[MACE-MPA-0+D3(BJ) (machine-learned potential)] ordered SnSe0.25S1.75 (space group No. 156) (remark: without LO-TO splitting): highest zone-center phonon = 314 cm-1
[DFT-PBE] ordered GaAs0.8Sb0.2 (space group No. 8), neutral As antisite on the Ga site (As_{Ga}) (site 5 of 5), 30-atom supercell, referenced to the pure elements (remark: doubtful: it includes the strain energy of another functional's geometry): formation energy = 1.7 eV
[PET-OMat-S (machine-learned potential)] LaY2 (space group No. 187) (remark: without LO-TO splitting): highest zone-center phonon = 137 cm-1
[DFT-PBEsol] Hf2ZrSi3N8 (space group P1): bulk modulus = 159 GPa